First-principles data

Task: estimate the PBEsol result for AlAs (+2% biaxial (111) strain at constant perpendicular cell length).
Answer: calculated minimum direct energy gap 1.483 eV
Measurements on unstrained AlAs (F-43m) find a smallest direct gap of 3.1 eV.

Task: estimate the PBEsol result for Mg₃Sb₂O₈ (space group #166) (remark: doubtful: two programs disagree under PBEsol).
Answer: refractive index difference ne − no 0.091

Task: estimate the HSE06 result for Ir3RhP4S4 (space group R3).
Answer: calculated Eg 2.66 eV

Task: estimate the optB88-vdW result for LiAg₂Al₃O₆ (space group #12) (remark: doubtful: it includes the strain energy of another functional's geometry).
Answer: formation enthalpy -2.44 eV atom⁻¹

Task: estimate the rev-vdW-DF2 result for Sc₃Y₂GaN₆ (space group #187).
Answer: hole eff. mass (directional harmonic avg.) 0.347 mₑ

Q: What does PET-OMat-S (machine-learned potential) give for LaAgAl₆ (space group #123) (remark: without LO-TO splitting)?
A: The highest Γ-point phonon frequency is 404 1/cm.

Task: estimate the PBEsol result for In₃AlAs₂Sb₂ (space group #156) (-2% [0001] uniaxial strain).
Answer: strain-induced change in total energy 3.347 meV atom⁻¹ and applied uniaxial stress (σ > 0 for tension) -1.784 GPa

Task: estimate the HSE03 result for Ga₂AlAs₃ (space group #119) (P = 0.5 GPa).
Answer: calculated minimum direct energy gap 1.648 eV

Task: estimate the r2SCAN result for HfSnPtSe₆ (space group #149).
Answer: electron effective mass 0.64 mₑ

Task: estimate the SevenNet-0 (machine-learned potential) result for Ti₇Cr (space group #65).
Answer: V/N 16.4 Å³/atom

Q: What does PET-OMat-S+D3(BJ) (machine-learned potential) give for ZrVBr₆ (space group #162)?
A: The V/N is 29.4 Å³/atom.

Task: estimate the SevenNet-l3i5 (machine-learned potential) result for Rb₂TeBr₅Cl (space group #79).
Answer: V/N 37.6 Å³/atom

Task: estimate the PET-OMat-S (machine-learned potential) result for MnNi3S4 (space group P-43m) (-0.75% biaxial strain in the (110) plane).
Answer: V/N 17.0 Å³/atom

Q: What does rVV10 give for PtSSe (space group #10)?
A: The DOS near EF (about ±0.4 eV) is 0.203 states/eV per atom.

Q: What does PBEsol give for MgTi₂C (space group #160)?
A: The bulk modulus is 101 GPa.

Task: estimate the optB88-vdW result for CaMgLa₂ (space group #225) (remark: without LO-TO splitting).
Answer: highest Γ-point phonon frequency 177 1/cm

Task: estimate the CHGNet 0.3.0 (machine-learned potential) result for MnPtO₃ (space group #148).
Answer: bulk modulus 112 GPa

Q: What does PBEsol give for PbZn₃SSe₃ (space group #156)?
A: The hole eff. mass (directional harmonic avg.) is 0.422 mₑ.

Q: What does BEEF-vdW give for ZnTiO3 (space group P-1)?
A: The formation enthalpy is -2.36 eV atom⁻¹.
In the lab, ZnTiO3 (R-3) shows a formation enthalpy of -309.1 kcal/mol, or -2.681 eV/atom (298 K).

Task: estimate the HSE06 result for CuSc₂InN (space group #123).
Answer: DOS near EF (about ±0.2 eV) 0.326 states/eV per atom

Q: What does TPSS give for Ta4Rh3 (space group P6/mmm)?
A: The V/N is 16.2 Å³/atom.

Q: What does HSEsol+SOC give for Pb3SnS4 (space group R-3m) (remark: doubtful: the gap is so narrow that the bands may be crossed or inverted)?
A: The calculated minimum direct energy gap is 0.085 eV.

Q: What does optB86b-vdW give for CdSnO₃ (space group #167)?
A: The electron effective mass is 0.16 mₑ.

Q: What does HSE06 give for TiCuAl3 (space group I4mm)?
A: The arithmetic mean of the Voigt and Reuss shear moduli is 47.98 GPa, the aggregate Young's modulus Y (VRH) is 125.7 GPa, the elastic stiffness constant C11 is 160.5 GPa, the elastic stiffness constant C12 is 76.48 GPa, the elastic stiffness constant C13 is 99.60 GPa and the elastic stiffness constant C33 is 121.5 GPa.

Task: estimate the PBEsol result for MgPt₄AgSb (space group #123).
Answer: V/N 17.0 Å³/atom

Q: What does r2SCAN+rVV10 give for SiAs (space group I4mm)?
A: The V/N is 18.3 Å³/atom.

Task: estimate the N12 result for Fr₂RbBiH₆ (space group #225).
Answer: electron effective mass 0.49 mₑ

Task: estimate the evGW0@PBEsol result for ZnGa₂SiN₄ (space group #121).
Answer: calculated minimum direct energy gap 4.207 eV

Q: What does PBEsol give for Al3PSb2 (space group P3m1)?
A: The a is 4.187 Å, the unit cell dimension c is 10.29 Å, the density ρ is 3.779 g/cm^3, the ⟨dNN⟩ is 2.512 Å, the shortest Sb nearest-neighbour distance is 2.608 Å and the maximum first-shell bond length around antimony is 2.657 Å.

Task: estimate the r2SCAN result for In₃GaP₂Sb₂ (space group #8) (P = 3 GPa) (remark: without LO-TO splitting).
Answer: highest Γ-point phonon frequency 340 1/cm

Q: What does r2SCAN give for AuI (space group #216)?
A: The a is 6.462 Å, the density ρ is 7.973 g/cm^3, the ⟨dNN⟩ is 2.798 Å and the avg. distance from Au to its 4 NNs is 2.798 Å.
As measured, AuI (tetragonal, P42/ncm) has a density of 8.25 g/cm³.

Q: What does HSE06 give for Sc₂IrAg (space group #225)?
A: The DOS near EF (about ±0.2 eV) is 0.431 states/eV per atom and the Fermi velocity averaged over the Fermi surface is 5.977 10⁵ m/s.